First-principles data

PBEsol on HSE06 geometries predicts that a nearest-neighbor Cl_{C}–P_{C} pair in 4H-SiC (P63mc, No. 186) (4H polytype, charge -1, spin 1/2, on the hexagonal site of C and the quasi-cubic site of C, about C1 symmetry, nucleus: C with 4 Si at 1.86 to 1.89 Å, 4.42 Å from the atom with the most spin) (remark: probably depends on the cell's size) has a ¹³C Fermi contact term a of 21.7 MHz, a dipolar ¹³C hyperfine coupling constant T (A∥ = a_iso + 2T) of 0.56 MHz and a local spin population from Voronoi analysis of 0.009 electrons.
HSE gives Au on C's site in C (Fd-3m) (charge +2, spin 1/2, about C3v symmetry, nucleus: C with 4 C at 1.53 to 1.57 Å, 2.56 Å from the atom with the most spin, mean of 6 alike) a ¹³C Fermi contact term a of 5.19 MHz, a dipolar ¹³C hyperfine coupling constant T (A∥ = a_iso + 2T) of 1.25 MHz, a local spin population from Voronoi analysis of 0.008 electrons, a local s-channel spin population (PAW-sphere projection) of 0.001 electrons and an atomic p spin population ρp (PAW sphere) of 0.006 electrons.